Calculated properties

Within r2SCAN+rVV10//rev-vdW-DF2, SiClCH₃(ads) → SiCH₃(ads) + Cl(ads) on Ti₅Si₃(0001) with mixed Si/Ti termination (remark: not checked against measurements; run without spin, with rev-vdW-DF2's change with spin added; the program warned about an electronic state) is found to have a reaction energy (each species adsorbed separately) of -1.16 eV.

A Ga substitutional on Zr paired with a C substitutional on O in monoclinic zirconia in P2₁/c (charge +2, spin 1/2, on the O site with 3 Zr at a mean 2.09 Å, about C1 symmetry, nucleus: O with 1 C at 1.34 Å and 2 Zr at 2.10 to 2.40 Å, 1.34 Å from the atom with the most spin) was studied in PBEsol on HSE06 geometries, where its isotropic ¹⁷O hyperfine coupling a equals -4.47 MHz, its axial ¹⁷O hyperfine coupling b (A∥ = a + 2b) equals -18.6 MHz, its quadrupole coupling eQVzz/h of ¹⁷O equals -6.83 MHz and its net spin on the atom (in its Voronoi cell) equals 0.112 electrons.

A Ca substitutional on Al paired with a Be substitutional on Al in aluminum nitride (lowest formation energy configuration for each q) was studied in r2SCAN meta-GGA (remark: not checked against measurements), where its relaxation volume (charge -1, Fermi level at the valence band top) equals 7.3 Å³, its relaxation volume (charge -1, Fermi level at the conduction band bottom) equals 0.5 Å³, its slope of the formation energy with tensile biaxial strain in the (001) plane (charge -1, Fermi level at the valence band top) equals -270 meV/%, its slope of the formation energy with tensile strain under uniaxial stress along [100] (charge -1, Fermi level at the valence band top, minimum over orientations) equals -112 meV/% and its slope of the formation energy with tensile strain under uniaxial stress along [100] (charge -1, Fermi level at the valence band top, maximum over orientations) equals -83 meV/%.

Within rev-vdW-DF2, the dissociation of adsorbed N₂O into adsorbed N₂ and O on Mo(110) with 1.7 preadsorbed ethylbenzene molecules per nm² (1.75 nm² cell, PhEt: ethylbenzene) (remark: this method missed its lab check on clean surfaces' barriers; the layer rearranges into a higher form than its reference, and a lower one may exist; the search may have missed a lower arrangement of the layer; no saddle was found on the path) is found to have an energy of the proposed path's top above the separately adsorbed products of 3.32 eV and an energy of the proposed path's top relative to the gas-phase reactant of -2.89 eV.

AlH(CH₃)₂I adsorbed on Al/Cu-terminated η2-CuAl(001) (axes b < c < a) was studied in rev-vdW-DF2 (remark: this method missed its lab check), where its formation energy (against Al(s), CH4(g), HI(g) and H2(g)) equals -1.64 eV.

Within harmonic transition-state theory on r2SCAN+rVV10//rev-vdW-DF2, H elimination from adsorbed Pt(CH₂CHCH₂)₂ to adsorbed Pt(CH₂CHCH₂)(CH₂CHCH) on Si-terminated PtSi(011) (lattice axes b < a < c) carrying 17.7 Pt/nm² (lateral cell area: 1.58 nm²) (remark: the same calculation in rev-vdW-DF2 missed its lab check on clean surfaces' barriers; the surface itself rearranges; DFT didn't follow the whole path; may be too fast, as any rise to the separated fragments isn't counted) is found to have a log10 of the forward rate constant in s⁻¹ (200 °C) of -0.2, a log10 of the forward rate constant in s⁻¹ (300 °C) of 2.1 and a log10 of the forward rate constant in s⁻¹ (400 °C) of 3.6.

An interstitial F atom paired with an Al substitutional on Si in 4H-silicon carbide (at the h site of Si, total magnetic moment 0 μ_B for q = 0 and 1 μ_B for q = -1, metastable configuration for q = 0) was studied in r2SCAN meta-GGA (remark: a lower electronic state was found; one charge is never the lowest (negative U); one vibration describes it poorly; such values missed their lab check), where its Huang Rhys factor (charge 0, from the geometry of charge -1) equals 41, its effective phonon energy (charge 0, along the 0/-1 configuration coordinate) equals 34 meV and its effective phonon energy (charge -1, along the 0/-1 configuration coordinate) equals 41 meV.

An ordered monolayer of the phosphonic acid C8H19O3P (R-PO(OH)2 → RPO3H* + ½ H2, R = octyl) on bare θ-TaN(0001), Ta termination (areal density 3.84 nm⁻², 2-molecule supercell) was studied in r2SCAN+rVV10 on rev-vdW-DF2 geometries (remark: not checked against measurements), where its work function of the uncoated surface equals 5.24 eV.

A surface O atom (bonded to H and Hf, and to Sn of the adsorbate; 0.1 Å above the adsorbate-free surface's top heavy atom) beside intact adsorbed Sn(NMe2)4 on hydroxylated monoclinic HfO2(-111), with 2.3 terminal OH and 2.3 bridging OH per nm² (coverage 0.76 per nm²) was studied in r2SCAN on r2SCAN+rVV10 geometries (remark: at best metastable, as a reacted form is lower), where its Bader charge of O (ground state) equals -1.32 e and its Bader charge of O (with the core hole, counting its charge) equals -0.83 e.

A missing Al atom paired with a Hf substitutional on Al in alpha-alumina (charge +1, spin 3/2, about C1 symmetry, nucleus: O with 3 Al at 1.87 to 1.95 Å, with the most spin) was studied in HSE06 hybrid DFT (remark: the ground state is unsure), where its principal ¹⁷O hyperfine value (smallest in size) equals 23.9 MHz, its principal ¹⁷O hyperfine value (middle in size) equals 24.9 MHz, its principal ¹⁷O hyperfine value (largest in size) equals -99.1 MHz and its core-polarization part of the isotropic ¹⁷O hyperfine coupling equals 34.8 MHz.

interstitial H near the interface of Al2O3 on Ge(001) (3.9 Å into the Ge from interface 1, the upper (001) face of Ge against Al2O3, bonded to 2 Ge at charge +1, bonded to 1 Ge at charge -1) was studied in HSE06 hybrid DFT (remark: one site in one model; a metastable level; this method missed its lab check; includes rebonding), where its mass-weighted displacement ΔQ between the charge states (0/-1) equals 9.1 amu^½ Å.

Within detailed balance with unit sticking on r2SCAN+rVV10//rev-vdW-DF2, SiCl3CH3 adsorbed on Si/Ti-terminated C54-TiSi2(131) (axes a < b < c) (remark: the same calculation in rev-vdW-DF2 missed its lab check on binding energies) is found to have a log10 of the desorption rate constant in s⁻¹ (200 °C) of 6.2, a log10 of the desorption rate constant in s⁻¹ (300 °C) of 7.9 and a log10 of the desorption rate constant in s⁻¹ (400 °C) of 9.0.